Q: What does B3LYP give for V substituting for Mo (next to 3 S and 3 Se) in W2Mo2S5Se3 (Cm) (1 in 4) (remark: doubtful)?
A: The M_tot per cell is 0.500 Bohr magnetons and the largest on-site spin moment is 0.589 Bohr magnetons.